P2(a) → 2 P(a) over Mo(110)
functional: optB88-vdW//rev-vdW-DF2
remark: the same calculation in rev-vdW-DF2 missed its lab check; no saddle was found on the path
energy of the proposed path's top above the adsorbed reactant: 0.00 eV

reaction AlCpI2* → AlCpI* + I* on Al/Co-terminated CoAl(110)
functional: RPBE//rev-vdW-DF2
remark: a bond is so stretched that an adsorbate may be little more than its pieces; close to its periodic image, so may depend on the cell's size; the barrier may be far too high, as the path may not begin at the reactant's lowest pose; no saddle was found on the path
energy of the proposed path's top above the adsorbed reactant: 0.78 eV

surface reaction MoO2(ad) → MoO(ad) + O(ad) on the Si termination of tetragonal MoSi2(112) in the presence of preadsorbed Si (16.9 atoms per nm²), 1.24 nm² cell
functional: r2SCAN+rVV10//rev-vdW-DF2
remark: the same calculation in rev-vdW-DF2 missed its lab check on clean surfaces' barriers; the surface itself rearranges; the layer rearranges into a lower form than its reference; the layer has a lower arrangement that the search missed; the barrier may be far too high, as the path may not begin at the reactant's lowest pose; counts from the reactant's rearranged layer; no saddle was found on the path
energy of the proposed path's top above the adsorbed reactant: 1.33 eV
energy of the proposed path's top above the separately adsorbed products: 1.46 eV

loss of the CH3C(CH)C(CH2)CH3 ligand from Ru(CH3C(CH)C(CH2)CH3)* to the Ru(10-15) surface, leaving Ru*
functional: optB88-vdW//rev-vdW-DF2
remark: the same calculation in rev-vdW-DF2 missed its lab check; no saddle was found on the path
energy of the proposed path's top above the adsorbed reactant: 0.64 eV